Formula; Case; Theory; Remark; Final-state energy relative to the free reactant molecule and pristine glass (by-product in the gas phase, negative if exoergic) [eV]
p-OSG (SiCOH) with 2 CH3 per 3 Si (cell composition Si27C18O45H54); reaction Si-CH3 + H2 → Si-H + CH4 of one molecule with one Si-CH3 bond, search over bonds of this kind, lowest result; r²SCAN+rVV10; "this method missed its lab check on reaction energies; the glass is a bond-switching model"; -0.07